compound  space group  system  method  remark  result
amorphous In-Ga-Zn oxide (In:Ga:Zn = 1:4:1)  -  O atom (of those within 4 Å) whose 1s level changes most at interstitial H (charge -1)  HSE06 on r2SCAN geometries  such values missed their lab check; a learned potential made the glass; some sites include a lasting rearrangement of the glass; most sites probably have a lower form  mean absolute nuclear quadrupole coupling constant C_Q of oxygen-17 across the 3 sites bonded to 2 indium and 1 gallium neighbours 5.71 MHz; mean absolute nuclear quadrupole coupling constant C_Q of oxygen-17 across the 4 sites bonded to 1 indium and 2 gallium neighbours 4.44 MHz; ¹⁷O NQCC magnitude abs(C_Q), averaged over the 4 sites where it is bonded to 1 In, 2 Ga and 1 Zn 2.85 MHz
cyclo-CH(SiH$_2$)CHCHCHCH adsorbed on the Si/Ti-terminated Ti$_5$Si$_3$(0001) surface  -  -  optB88-vdW//rev-vdW-DF2  the same calculation in rev-vdW-DF2 missed its lab check; the program warned about an electronic state; some starts fell apart, so it may be short-lived  reaction energy to form it from the gases SiH$_4$, CH$_4$ and H$_2$ 3.43 eV
a-SiC:H with 42 at.% H (modeled as Si$_{40}$C$_{44}$H$_{60}$)  -  reaction Si-Si + H2S → Si-SH + H-Si of one molecule with one Si-Si bond, at a 2.47 Å bond chosen as representative, where the Si under attack is bound to 3 C and 1 Si and the departing Si to 3 C and 1 Si, the latter's back bonds at 101°, 110° and 119° to the bond  r2SCAN+rVV10  this method missed its lab check on reaction energies; the glass is a bond-switching model  reaction energy relative to the gas-phase molecule and the pristine glass (negative = exothermic) 0.44 eV
bare MgO(100) surface  -  one impact of a neutral 25 eV H atom, incident along the normal, aimed at a point 0.1 Å from the highest Mg atom, on a line that passes 0.10 Å from Mg at the top and 0.09 Å from O 2.1 Å below the top, slab at 0 K, depths below the host's highest atom, negative above it  r2SCAN molecular dynamics  the pseudopotentials make the closest collision's repulsion too high; one trajectory, not a mean  slab kinetic energy at 0.1 fs 0.00 eV; slab kinetic energy at 1 fs 0.00 eV; slab kinetic energy at 1.9 fs 0.00 eV; slab kinetic energy at 2.9 fs 0.00 eV; slab kinetic energy at 3.9 fs 0.07 eV; slab kinetic energy at 4.4 fs 0.76 eV
ZrN  Fm$\bar{3}$m  under (001)[100] shear, all other stress components relaxed  r²SCAN  -  normal strain ε$_n$ across the shear plane at γ = 21% 1.7 %; normal strain ε$_n$ across the shear plane at γ = 24.5% 2.8 %; normal strain ε$_n$ across the shear plane at γ = 28% 4.4 %; normal strain ε$_n$ across the shear plane at γ = 30.4% 5.9 %; normal strain ε$_n$ across the shear plane at γ = 31.5% 6.8 %; normal strain ε$_n$ across the shear plane at γ = 33.2% 8.4 %
amorphous InGaZnO_x (In/Ga/Zn molar ratio 1/1/2)  -  O atom (of a hydroxyl; neighbours Zn at 2.00 Å (which has 4 O), Zn at 2.05 Å (3 O), Zn at 2.05 Å (6 O); H at 0.980 Å; 0.98 Å from the defect) at interstitial H (charge -1; as a hydroxyl; nearest metals Zn at 2.5 Å, Zn at 2.5 Å, Zn at 2.7 Å, Ga at 2.8 Å and In at 3.1 Å)  r²SCAN  such values missed their lab check; a learned potential made the glass; it may ionize in a larger cell; metals trap two of the electrons, and in HSE06 such forms are almost never as stable as charge +1; includes a lasting rearrangement of the glass  ¹⁷O quadrupolar coupling constant C_Q -5.07 MHz; electric-field-gradient (EFG) asymmetry η 0.48
adsorbate-free Ge(100) with buckled Ge-Ge dimers in a p(2×2) arrangement  -  surface Ge atom (bonded to 3 Ge, and to Ru of the adsorbate; 0.3 Å below the adsorbate-free surface's top heavy atom) beside intact adsorbed RuCp2, adsorbate coverage of 0.78 per nm²  r2SCAN on r2SCAN+rVV10 geometries  partly dissociated, with a bond stretched by over 18%  Ge Bader charge (ground state) 0.11 e; final-state Bader charge of Ge, including the core-hole charge -0.24 e
bare tetragonal SrTiO3(001), SrO-ended  -  ordered monolayer of the carboxylic acid C13H26O2 (R-COOH → RCOO* + H*, R = dodecyl, H* on a surface anion)  BEEF-vdW on rev-vdW-DF2 geometries  not checked against measurements; a small difference, which magnifies errors; at one density or more, includes a rearrangement of the surface  reaction energy ΔE$_r$ per molecule inserted into the monolayer (from 3.30 to 4.95 molecules/nm², negative if downhill) -2.1 eV
amorphous SiO$_2$ with a surface OH concentration of 4.1 × 10¹⁴ cm⁻²  -  etch step (*O)3SiF + CF4(g) → (*O)2SiF2 + *OCF3 (CF4 breaking the Si-O back bond), Si site with initial bond lengths Si-F 1.58 Å and Si-O 1.60, 1.61, 1.63 Å, breaking the 1.63 Å bond, 1.45 nm² cell  r2SCAN+rVV10  one patch of a glass that a learned potential made; one site of one small amorphous model; the reference surface relaxed to a lower form; the surface is metastable, as it has a lower form  highest occupied level of the slab relative to the vacuum level before reaction -8.30 eV; lowest unoccupied level of the slab relative to the vacuum level before reaction -2.08 eV; dipole change Δμ per cell along the outward surface normal (TS minus starting surface) -0.17 e Å
O vacancy with added 2 Cl near the interface of SiO2 on Si(001) (model 2)  -  Si side of interface 1, d = 0.8 Å  HSE  one site in one model; a metastable level; this method missed its lab check  E$_t$ − E$_v$ (+2/+1), Si 0.14 eV
adsorbed atomic nitrogen on the pristine β-Si$_3$N$_4$(10$\bar{1}$0) surface  -  0.76 adsorbates per nm²  rev-vdW-DF2//r2SCAN+rVV10  not checked against measurements; a bond of the surface opens  adsorption energy, defined as E(adsorbate/surface) − E(surface) − E(free adsorbate) -4.41 eV; adsorption energy using one-half the total energy of free N$_2$ as the zero 0.75 eV
non-crystalline In-Ga oxide of metal composition In:Ga = 1:1  -  O atom (neighbours Ga at 1.93 Å (which has 4 O), In at 2.12 Å (4 O), In at 2.18 Å (5 O), In at 2.42 Å (6 O); 2.65 Å from the defect) at an O vacancy with one H 4.3 Å away (charge -1; as H on metal; the missing O was bonded to 1 In and 2 Ga; the metals nearest to the vacant site are Ga at 1.6 Å, Ga at 1.7 Å, In at 1.8 Å, Ga at 2.7 Å and Ga at 4.2 Å)  HSE06 ΔSCF on r2SCAN geometries  not checked against measurements; a learned potential made the glass; metals trap two of the electrons, and in HSE06 such forms are almost never as stable as charge +1; without the cell's charged background, about 0.2 eV higher per unit of positive charge  oxygen 1s core-level binding energy minus its mean value in the film without defects 0.42 eV
HfN(100) surface step HfNBr$_3$(a) → HfBr$_3$(a) + N(a) (Hf/N-terminated face)  -  -  optB88-vdW//rev-vdW-DF2  this method puts whole depositions too far uphill  energy change of the surface reaction, each species adsorbed on its own 2.83 eV
hydroxylated monoclinic HfO$_2$($\bar{1}$11), with 2.3 terminal OH and 2.3 bridging OH per nm²  -  reaction O-H* + SiH2(NHtBu)2 → O-SiH2(NHtBu)* + tBuNH2 (first ligand exchange), simulation cell of area 1.31 nm²  RPBE//r2SCAN+rVV10  r2SCAN+rVV10 missed its lab check on barriers; a more strongly bound state lies off this path; the gas binds more strongly elsewhere, from where a barrier would be higher; the path ends above the lowest product, and the step's own rise may be far lower; the saddle may be that of another motion  overall kinetic barrier (largest E$_{later}$ − E$_{earlier}$ over all pairs of states, counting desorption) 1.27 eV
isolated In atom on suspended defect-free single-layer h-BN, strained 6% biaxially in tension  -  adsorption site, 72-atom periodic sheet  HSE06+rVV10 on r2SCAN+rVV10 geometries  -  energy of the highest occupied state referenced to the atom-side vacuum level -3.18 eV; lowest unoccupied level relative to vacuum on the atom side -2.21 eV
alpha-Al$_2$O$_3$  -  V$_{O}$–V$_{O}$ center, μ$_{tot}$(q = +2) = 0 μB, μ$_{tot}$(q = +1) = 1 μB  DD-r2SCAN  -  mass-weighted displacement ΔQ between charge states +2 and +1 1.46 amu^½ Å; largest atomic displacement between the +2 and +1 charge states 0.13 Å